| Crystal | Symmetry | Method | Δn | Refractive index (RI) | measured |
|---|---|---|---|---|---|
| La2PbSe4 | No. 122 | r²SCAN, of the electrons alone, at long wavelengths | 0.070 | 3.116 | - |
| Ba2S4Ti | No. 62 | r²SCAN, of the electrons alone, at long wavelengths | 0.106 | 2.298 | - |
| LiPZn | No. 216 | r²SCAN, of the electrons alone, at long wavelengths | 0.000 | 2.956 | - |
| AlNaO4Si | No. 14 | r²SCAN, of the electrons alone, at long wavelengths | 0.024 | 1.504 | AlNaO4Si (carnegieite): refractive index = 1.51 (at 589 nm, single value for birefringent crystal); AlNaO4Si (nepheline, P63): size of the birefringence = 0.005 (single crystal, at 589 nm) |
| CaN6 | No. 70 | r²SCAN, of the electrons alone, at long wavelengths | 0.389 | 1.746 | - |
| B2BeTe4 | No. 82 | r²SCAN, of the electrons alone, at long wavelengths | 0.054 | 3.089 | - |
| Cl4InTl3 | No. 25 | r²SCAN, of the electrons alone | 0.178 | 2.259 | - |
| CKNSe | No. 2 | r²SCAN, of the electrons alone, at long wavelengths | 0.380 | 1.675 | - |
| GaNaTe2 | No. 140 | r²SCAN, of the electrons alone, at long wavelengths | 0.481 | 2.891 | - |
| BiCa2LuO6 | No. 148 | r²SCAN, of the electrons alone | 0.014 | 2.071 | - |
| Cs2MoO2S2 | No. 15 | r²SCAN, of the electrons alone, at long wavelengths | 0.196 | 1.837 | - |
| O8P2RbTa | No. 12 | r²SCAN, of the electrons alone, at long wavelengths | 0.100 | 1.687 | - |
| O5PSb | No. 15 | r²SCAN, of the electrons alone, at long wavelengths | 0.057 | 1.745 | - |
| RbBr3 | R-3m | r²SCAN, of the electrons alone, at long wavelengths | 0.759 | 1.931 | - |
| Ag2InAlTe4 | I-4 | r²SCAN, of the electrons alone, at long wavelengths | 0.002 | 2.920 | - |
| Rb2TlCl3 | P-3m1 | r²SCAN, of the electrons alone, at long wavelengths | 0.013 | 1.815 | - |
| F6Ra2Sr | No. 189 | HSE06, of the electrons alone, at long wavelengths | 0.002 | 1.550 | - |
| CsO4PZn | No. 33 | HSE06, of the electrons alone, at long wavelengths | 0.011 | 1.577 | - |